Simulation summary

r²SCAN+rVV10 gives Nb_2 on clean α-Al2O3(0001) (minimum-energy surface-parallel geometry) a shortest Nb-Nb distance within the cluster of 2.46 Å, a shortest distance to a surface O atom of 2.17 Å, a net Bader charge on the cluster of 1.28 e, a net Hirshfeld spin moment on the cluster of 3.0 μB and an adhesion energy against the free cluster frozen in this shape (positive if bound) of 5.16 eV.